{"compound": "Ru3Rh4Co7", "space_group": "P3m1", "system": "Cu substituting for Rh (site 4 of 4), 25% Cu", "method": "r2SCAN meta-GGA", "density of electronic states g(E) within roughly 0.4 eV on either side of the Fermi level [states/eV per atom]": 0.978, "near-EF spin polarization [%]": -21.75, "total spin moment per cell [μ_B]": 13.83, "maximum local spin moment [μ_B]": 2.043}
{"compound": "niobium zirconium boride (Nb₂Zr₂B₃)", "space_group": "No. 12", "method": "optB86b-vdW", "density of electronic states g(E) within roughly 0.4 eV on either side of the Fermi level [states/eV per atom]": 0.451}
{"compound": "Mg-Ti-Rh compound Mg₃TiRh₄", "space_group": "No. 123", "system": "neutral V_Mg (site 1 of 3), 32-atom host supercell, chemical potentials taken from the elemental phases", "method": "r2SCAN meta-GGA", "defect formation enthalpy ΔHf [eV]": 3.6}
{"compound": "ordered BaS₀.₂Se₀.₈", "space_group": "No. 71", "method": "PBEsol+D3(BJ)", "remark": "doubtful", "electron effective mass [m_e]": 0.38}
{"compound": "TaNiPdAu", "space_group": "F222", "method": "DFT (PBEsol)", "bulk modulus B [GPa]": 231}
{"compound": "Ti-Ag-In compound TiAgIn", "space_group": "No. 12", "system": "(100) slab, thickness t = 7.1 Å", "method": "r2SCAN meta-GGA", "surface energy per unit area [J/m^2]": 1.2}
{"compound": "ordered In₀.₃₇₅Ga₀.₆₂₅N", "space_group": "No. 6", "method": "HSE06 hybrid DFT", "lattice constant a [Å]": 5.374, "length of lattice vector b [Å]": 3.303, "unit cell dimension c [Å]": 11.55}
{"compound": "V-Ru-Ga compound V₂Ru₂Ga", "space_group": "No. 63", "system": "(010) slab, thickness t = 10.6 Å", "method": "MS-PBEl", "remark": "doubtful: it includes the strain energy of another functional's geometry", "surface energy per unit area [J/m^2]": 3.3}
{"compound": "NiAg2Al5", "space_group": "R3m", "system": "Zn substituting for Ag (next to 6 Ag and 6 Al), 1 in 8", "method": "HSE06 hybrid DFT", "density of electronic states g(E) within roughly 0.4 eV on either side of the Fermi level [states/eV per atom]": 0.316}
{"compound": "zirconium niobium molybdenum carbide (Zr₆NbMoC₈)", "space_group": "No. 12", "system": "neutral V_C (site 2 of 4), periodic cell with 48 atoms", "method": "HSE03", "density of electronic states g(E) within roughly 0.4 eV on either side of the Fermi level [states/eV per atom]": 0.199}
{"compound": "GeSi₂C₃", "space_group": "No. 8", "system": "Sb_Si (3-fold site), 1-in-12 replacement", "method": "DFT (PBEsol)", "substitutional energy [eV]": 3.2}
{"compound": "FeCo3Ni3", "space_group": "P63/m", "system": "(10-10) surface, 11.3 Å film", "method": "HSE06 hybrid DFT", "net spin moment [μ_B/atom]": 1.6}
{"compound": "Fe-Pt-Pd-Ni compound Fe₂Pt₂PdNi₃", "space_group": "No. 99", "system": "Zn_Ni (next to 4 Fe, 6 Ni and 2 Pd), 1-in-12 replacement", "method": "r2SCAN meta-GGA", "density of electronic states g(E) within roughly 0.4 eV on either side of the Fermi level [states/eV per atom]": 0.659, "near-EF spin polarization [%]": -53.21, "total spin moment per cell [μ_B]": 38.71, "maximum local spin moment [μ_B]": 3.457}
{"compound": "magnesium lanthanum palladium silicide (MgLaPdSi₂)", "space_group": "No. 119", "system": "(100) slab, thickness t = 6.3 Å", "method": "r2SCAN+D3(BJ)-ATM+SOC", "computed energy gap [eV]": 0.0}
{"compound": "Ag-Cu-Al compound Ag₂CuAl₄", "space_group": "No. 44", "system": "neutral V_Al (next to 2 Ag and 10 Al), periodic cell with 35 atoms", "method": "HSE06 hybrid DFT", "density of electronic states g(E) within roughly 0.4 eV on either side of the Fermi level [states/eV per atom]": 0.284}
{"compound": "Hf-Zr-Co compound HfZr₂Co₃", "space_group": "No. 164", "system": "Mn_Zr (site 1 of 3), 1-in-12 replacement", "method": "r2SCAN+rVV10", "density of electronic states g(E) within roughly 0.4 eV on either side of the Fermi level [states/eV per atom]": 0.491, "near-EF spin polarization [%]": 58.37, "total spin moment per cell [μ_B]": 20.63, "maximum local spin moment [μ_B]": 3.903}